NbAs2 in I4/mmm by LDA => electronic density of states near the Fermi level (within about 0.4 eV) 0.450 states/eV per atom
WSiC₂ in R3m, neutral carbon vacancy (V(C)) (3-fold site), 28-atom host supercell by r2SCAN => mean outward relaxation of the nearest neighbours around the defect -0.182 Å, greatest distance moved by any host atom 0.526 Å